Mg3Gd (space group Fm-3m, No. 225), (110) facet, 5.1 Å slab | HSE06 (remark: not the ground state) | magnetic moment 1.91 μ_B/atom
Sr2Ca2FePtO8 (space group Amm2, No. 38) | r²SCAN | magnetic moment 0.30 μ_B/atom